At the DFT-r2SCAN level, Sr2ZrTiO6 (P4/mmm) (on the lattice of Ba2ZrTiO6) shows a mean distance to the closest neighbouring atom of 2.175 Å and an average of the 12 shortest interatomic distances from the Sr site of 2.906 Å.

According to DFT-r2SCAN, La4GeSi3 (Pmm2) ((001) plane strained biaxially by +1.5%, remaining dimensions unchanged) has a mean distance to the closest neighbouring atom of 2.898 Å, a shortest bond length from La to its first coordination sphere of 3.195 Å and a distance from lanthanum to the furthest atom in its first coordination sphere of 3.357 Å.

According to DFT-PBEsol, CrSnO2 (P6_3/mmc) (UUDD spin arrangement) has a mean distance to the closest neighbouring atom of 2.080 Å.

At the DFT-PBEsol level, Ag4Co (Ibam) (+1.5% uniaxial deformation along [100], cell otherwise fixed) shows a mean distance to the closest neighbouring atom of 2.592 Å, a shortest bond length from Ag to its first coordination sphere of 2.605 Å and a distance from silver to the furthest atom in its first coordination sphere of 3.280 Å.

At the DFT-r2SCAN level, SrAu2Zn2 (P4/nmm) (on the lattice of SrAu2Al2) shows a mean distance to the closest neighbouring atom of 2.758 Å and an average distance from the Zn site to its first coordination shell of 2.615 Å.

At the DFT-r2SCAN level, LaSi2 (I41/amd) (on the lattice of YSi2) shows a mean distance to the closest neighbouring atom of 2.575 Å and an average of the 12 shortest interatomic distances from the La site of 3.087 Å.

According to DFT-HSE06, Ag4SnSiS6 (Cm) (+4.5% shear strain between [100] and [010]) has a mean distance to the closest neighbouring atom of 2.328 Å and a shortest bond length from S to its first coordination sphere of 2.087 Å.

According to DFT-r2SCAN, Sr2CdGeN (P21/m) (-3% biaxial strain in the (001) plane, other dimensions held) has a mean distance to the closest neighbouring atom of 2.396 Å, a shortest bond length from Cd to its first coordination sphere of 2.146 Å and a distance from cadmium to the furthest atom in its first coordination sphere of 2.146 Å.

According to r2SCAN+rVV10, PtC (R-3m) (using the PtB cell parameters) has a mean distance to the closest neighbouring atom of 1.925 Å and an average of the 7 shortest interatomic distances from the C site of 2.374 Å.

According to DFT-HSE06, Cs2AgSbF6 (Fm-3m) (on the lattice of Cs2KSbF6) has a mean distance to the closest neighbouring atom of 2.480 Å and an average of the 6 shortest interatomic distances from the Ag site of 2.575 Å.

At the DFT-r2SCAN level, Hg3Zn2Se5 (Cm) (+3% uniaxial deformation along [100], cell otherwise fixed) shows a mean distance to the closest neighbouring atom of 2.548 Å, a shortest bond length from Hg to its first coordination sphere of 2.688 Å and a distance from mercury to the furthest atom in its first coordination sphere of 2.711 Å.

According to DFT-r2SCAN, MgCdSc3Ag (I4/mmm) (+2% biaxial strain in the (110) plane, other dimensions held) has a mean distance to the closest neighbouring atom of 3.043 Å, a shortest bond length from Sc to its first coordination sphere of 2.995 Å and a distance from scandium to the furthest atom in its first coordination sphere of 3.774 Å.

According to DFT-r2SCAN, Hf2SnGeO8 (Cmmm) (using the Hf2TiGeO8 cell parameters) has a mean distance to the closest neighbouring atom of 1.946 Å and an average of the 6 shortest interatomic distances from the Sn site of 2.048 Å.

At the DFT-PBEsol level, CaLaMg4Cu4 (P-1) (using the CaScMg4Cu4 cell parameters) shows a mean distance to the closest neighbouring atom of 2.598 Å and an average of the 6 shortest interatomic distances from the La site of 2.917 Å.

According to rev-vdW-DF2, FeWO4Cl (Pmmn) (up-down-up-down spin configuration) has a mean distance to the closest neighbouring atom of 1.877 Å.

At the DFT-PBEsol level, IrHgSe4 (P2/m) (on the lattice of IrHgS4) shows a mean distance to the closest neighbouring atom of 2.453 Å and an average of the 3 shortest interatomic distances from the Se site of 2.494 Å.

At the r2SCAN+D3(BJ) level, metacinnabar (HgS) shows a mean distance to the closest neighbouring atom of 2.558 Å, a lattice parameter along the a axis of 5.907 Å and a shortest Hg–X distance (X any atom) of 2.558 Å. Measurements on it find a = 5.852 Å (β).

At the DFT-HSE06 level, Y2C3N6 (C2/m) (+2% uniaxial deformation along [010], cell otherwise fixed) shows a mean distance to the closest neighbouring atom of 1.423 Å, a shortest bond length from Y to its first coordination sphere of 2.341 Å and a distance from yttrium to the furthest atom in its first coordination sphere of 2.506 Å.

According to DFT-r2SCAN, Ba6HfTi3O14 (Amm2) (on the lattice of Ba6HfZr3O14) has a mean distance to the closest neighbouring atom of 2.220 Å and an average of the 6 shortest interatomic distances from the Ti site of 2.049 Å.

According to r2SCAN+D3(BJ), ZrSe2O6 (P-3m1) (+3% biaxial strain in the (0001) plane, other dimensions held) has a mean distance to the closest neighbouring atom of 1.747 Å, a shortest bond length from O to its first coordination sphere of 1.703 Å and a distance from oxygen to the furthest atom in its first coordination sphere of 1.703 Å.

According to DFT-PBEsol, NiAgIr3 (Cm) (using the NiAgCu3 cell parameters) has a mean distance to the closest neighbouring atom of 2.498 Å and an average of the 12 shortest interatomic distances from the Ir site of 2.589 Å.

At the DFT-r2SCAN level, kotulskite (PdTe) (P6_3/mmc) (strained +3.38% in shear between [1-100] and [0001]) shows a mean distance to the closest neighbouring atom of 2.775 Å, a shortest bond length from Te to its first coordination sphere of 2.771 Å and a distance from tellurium to the furthest atom in its first coordination sphere of 2.855 Å.

According to DFT-r2SCAN, Y2Ni3 (Cmce) (on the lattice of Sc2Ni3) has a mean distance to the closest neighbouring atom of 2.452 Å and an average of the 15 shortest interatomic distances from the Y site of 2.959 Å.

At the DFT-r2SCAN level, La2TiGeO7 (Cmc2_1) (strained +4.5% in shear between [001] and [100]) shows a mean distance to the closest neighbouring atom of 1.969 Å, a shortest bond length from Ge to its first coordination sphere of 1.799 Å and a distance from germanium to the furthest atom in its first coordination sphere of 2.075 Å.

According to DFT-r2SCAN, TiNi3Au2 (Cmmm) (using the TiPd3Au2 cell parameters) has a mean distance to the closest neighbouring atom of 2.669 Å and an average of the 12 shortest interatomic distances from the Ni site of 2.818 Å.

According to DFT-r2SCAN, Hf3RhCo4Ir4 (P2/m) (using the Ti3RhCo4Ir4 cell parameters) has a mean distance to the closest neighbouring atom of 2.600 Å and an average of the 12 shortest interatomic distances from the Hf site of 2.664 Å.

According to DFT-r2SCAN, La3YLu2O9 (P3m1) ((10-10) plane strained biaxially by -3%, remaining dimensions unchanged) has a mean distance to the closest neighbouring atom of 2.277 Å, a shortest bond length from Lu to its first coordination sphere of 2.150 Å and a distance from lutetium to the furthest atom in its first coordination sphere of 2.200 Å.

At the DFT-PBEsol level, Co2Pt (C2/m) (up-down-up-down spin configuration) shows a mean distance to the closest neighbouring atom of 2.468 Å.

At the DFT-r2SCAN level, KLiZn3O4 (Cm) (+1.5% biaxial strain in the (001) plane, other dimensions held) shows a mean distance to the closest neighbouring atom of 2.045 Å, a shortest bond length from K to its first coordination sphere of 2.855 Å and a distance from potassium to the furthest atom in its first coordination sphere of 3.007 Å.

According to DFT-r2SCAN, Hg3Se2Te (P31m) (using the Cd3Se2Te cell parameters) has a mean distance to the closest neighbouring atom of 2.689 Å and an average of the 4 shortest interatomic distances from the Hg site of 2.721 Å.

According to DFT-PBEsol, Sr2TiPbO6 (R3) (on the lattice of Sr2ZrPbO6) has a mean distance to the closest neighbouring atom of 2.126 Å and an average of the 6 shortest interatomic distances from the Ti site of 2.003 Å.

At the DFT-PBEsol level, hexagonal Li3Sb (P63/mmc) (+3.6% biaxial strain in the (0001) plane, other dimensions held) shows a mean distance to the closest neighbouring atom of 2.739 Å, a shortest bond length from Sb to its first coordination sphere of 2.777 Å and a distance from antimony to the furthest atom in its first coordination sphere of 3.088 Å.